DFT results

Crystal  System  Theory  Remark  log10 of the reactive sticking coefficient at 300 °C, neglecting site blocking by the layer
RhF6* → RhF5* + F* on Rh(111) precovered with 5.0 C2H5/nm²  surface cell area 1.01 nm²  harmonic transition-state theory on optB88-vdW//rev-vdW-DF2  the same calculation in rev-vdW-DF2 missed its lab check on clean surfaces' barriers; any barrier to entering the layer is left out; may be too fast, as any rise to the separated fragments isn't counted  0.0
reaction Mo((CH3)3CN)2Cl2* → Mo(CH3C(CH2)(CH3)N)((CH3)3CN)Cl2* + H* on Mo(110) precovered with 9.1 CO per nm²  surface cell area 1.75 nm²  harmonic transition-state theory on optB88-vdW//rev-vdW-DF2  the same calculation in rev-vdW-DF2 missed its lab check on clean surfaces' barriers; the surface itself rearranges; the layer rearranges into a higher form than its reference, and a lower one may exist; any barrier to entering the layer is left out; may be too fast, as any rise to the separated fragments isn't counted  0.0
decomposition of HCOOH* to CHOH* + O* on the (10-15) surface of ruthenium precovered with ethylbenzene at 1.8 molecules per square nanometer  1.69 nm² cell, PhEt: ethylbenzene  harmonic transition-state theory on rev-vdW-DF2  this method missed its lab check on clean surfaces' barriers; any barrier to entering the layer is left out  -0.3
the reaction Ir(CH2CHCH2)(CO)3* → Ir(CH2CHCH2)(CO)2* + CO* on Ir(111) precovered with 5.6 NH per nm²  1.61 nm² cell  harmonic transition-state theory on optB88-vdW//rev-vdW-DF2  the same calculation in rev-vdW-DF2 missed its lab check on clean surfaces' barriers; the layer has a lower arrangement that the search missed; the layer rearranges into a higher form than its reference, and a lower one may exist; the search may have missed a lower arrangement of the layer; may be too fast, as any rise to the separated fragments isn't counted  0.0